Simulation summary

[r²SCAN+SOC] Zr2MoRh in P4/mmm, tetragonal, Mo-site Nb (NbMo), 1 in 8 (remark: doubtful: it includes the strain energy of another functional's geometry): substitutional energy = 0.24 eV
[PET-OMat-S (machine-learned potential)] Mo2GaC MAX phase, Ga-site Pd (PdGa), 1 in 8: substitutional energy = 0.48 eV
[PBEsol] NiCu7Zn4 in P-1, Fe substituting for Cu (next to 7 Cu, 2 Ni and 3 Zn), 1 in 14: substitutional energy = 0.54 eV
[r2SCAN] bridgmanite (MgSiO3), O-site C (CO) (4-fold site), 1 in 24: substitutional energy = 8.87 eV